Calculated properties

## orthorhombic VPtNi intermetallic in #44, Li substituting for Ni, 20% Li
DFT (PBE) results
lattice constant a: 2.700 Å
lattice constant b: 3.686 Å
lattice constant c: 7.969 Å
mean distance from the doped site to its 12 nearest neighbours: 2.679 Å
change in volume per atom: 0.509 %

## tetragonal titanium niobium oxide TiNbO4 in #113
hybrid DFT (HSE06) results
largest spin moment on one atom: 0.398 μB

## hexagonal SiSn in #187
PBE0 results
theoretical widest gap near the Fermi level: 1.355 eV
theoretical gap between filled and empty levels: 1.355 eV

## Al2AsSb in R3m, (11-20) surface, 8.5 Å film
DFT (PBEsol) results
electron affinity: 4.22 eV

## alpha-quartz germanium(IV) oxide in #154, (0001) surface, 7.6 Å film
PBE0@PBE results
theoretical band gap: 5.19 eV
experimental value: bulk GeO2 (hexagonal, quartz type, P3121): band gap 6.6 eV

## tetragonal Pb2SSe in #129, (100) surface, 8.5 Å film
DFT (r2SCAN) results
surface energy: 0.27 J/m²

## monoclinic Bi4Sb2Te9 in #12, two-dimensional crystal, 2 layers
DFT-LDA results
electron affinity: 4.75 eV

## rhombohedral In2PSb in #160
PBE+D3(BJ) results
density of states within about 0.4 eV of the Fermi level: 0.078 states/eV per atom

## rhombohedral Ag4SrAsSb in #160
DFT (r2SCAN) results
density of states within about 0.4 eV of the Fermi level: 0.117 states/eV per atom

## triclinic Ti2NbAl9 intermetallic in #2, neutral Al vacancy (site 4 of 4), 24-atom cell, from the pure elements
vdW-DF2 results
remark: doubtful: it includes the strain energy of another functional's geometry
formation energy: 1.89 eV

## TiWNi4 in C2/m, (100) surface, 15.4 Å film
DFT (PBEsol) results
density of states within about 0.2 eV of the Fermi level: 0.827 states/eV per atom

## rhombohedral InBGaAl2P5 in #160
PET-MAD-S 1.6 (machine-learned potential) results
formation energy: -0.36 eV per atom

## monoclinic TaNbAl6 intermetallic in #12
DFT (PBEsol) results
formation energy: -0.38 eV per atom

## HfTiO4 in P2/c
DFT (PBEsol) results
lattice constant a: 5.466 Å
lattice constant b: 5.479 Å
lattice constant c: 5.736 Å
density: 6.366 g/cm³
mean distance to the nearest neighbour: 1.945 Å
β of the conventional cell: 118.1 °
experimental value: HfTiO4 (Pbcn): density 7.21 g/cm³

## rutile tin(IV) oxide in #136, (001) surface, 6.4 Å film
vdW-DF-cx results
electron affinity: 6.16 eV
experimental value: SnO2 (P42/mnm): electron affinity 4.8 eV

## monoclinic Sn3S5Se in #8
PET-OMat-S+D3(BJ) (machine-learned potential) results
remark: without LO-TO splitting
highest zone-center phonon frequency: 327 cm⁻¹

## Hf2Pt5NiSi8 in Pm
DFT (r2SCAN) results
lattice constant a: 5.599 Å
lattice constant b: 7.219 Å
lattice constant c: 6.250 Å
density: 10.62 g/cm³
mean distance to the nearest neighbour: 2.450 Å
β of the conventional cell: 90.33 °

## ilmenite-type zinc metatitanate, (0001) surface, 4.6 Å film
DFT (r2SCAN) results
electron affinity: 3.03 eV

## rhombohedral TaSiC2 in #160
DFT (PBEsol) results
formation energy: 0.09 eV per atom

## monoclinic SnGe4Te5 in #8
vdW-DF results
formation energy: -0.17 eV per atom

## α-SnSe in Pnma, sheet, 1 layer
optB86b-vdW results
cleavage energy: 0.57 J/m²

## rhombohedral CSi3 in #160, (11-20) surface, 5.1 Å film
PET-OMat-S (machine-learned potential) results
surface energy: 1.07 J/m²

## Pd in Fm-3m, (001) surface, 7.8 Å film
DFT (r2SCAN) results
mean distance to the nearest neighbour: 2.743 Å
distance between the film's outermost nuclei: 5.788 Å
shortest distance between two atoms: 2.743 Å

## ScZr3Si4 in Imm2, (100) surface, 9.5 Å film
rVV10 results
remark: doubtful: it includes the strain energy of another functional's geometry
surface energy: 2.28 J/m²